* O-site N dopant in amorphous InGaZnO (In/Ga/Zn = 4/1/1), charge +1, as N bonded to an O, with O bonded to In at 2.06 Å, In at 2.32 Å, and N bonded to Ga at 1.90 Å, In at 2.20 Å, In at 2.30 Å: r2SCAN meta-GGA (remark: a learned potential made the glass) O–N bond distance 1.498 Å, highest harmonic vibrational frequency of the defect atoms (host fixed) 821 1/cm, Bader charge on that O atom -0.87 e, Bader charge on that N atom -0.87 e